Simulation summary

formula, symmetry, case, method, surface energy [J/m2]
pyrite-type CuS2, -, "(210) facet, top layer a half layer of S, then a half layer of Cu, a half layer of S and S", r2SCAN, 0.43
Mn5Fe3, Cmmm, "(221) surface, ending in Mn5Fe3 over Mn5Fe3", r2SCAN, 2.01